Simulation summary

At the GFN1-xTB (tight binding) level, NbS2 (niobium disulphide) (P6_3mc, hexagonal) shows a near-Fermi-level density of states (DOS, window half-width ≈ 0.4 eV) of 0.905 states/eV per atom.

According to HSE06, ZrHf2Se (Cmcm, orthorhombic) has a near-Fermi-level density of states (DOS, window half-width ≈ 0.4 eV) of 0.443 states/eV per atom.

According to PBEsol, ordered BaZn2Si1.5Ge0.5 (Amm2, orthorhombic) has a near-Fermi-level density of states (DOS, window half-width ≈ 0.4 eV) of 0.194 states/eV per atom.

According to HSE06, BaFeCoP2 (I-4m2, tetragonal) has a near-Fermi-level density of states (DOS, window half-width ≈ 0.4 eV) of 0.268 states/eV per atom.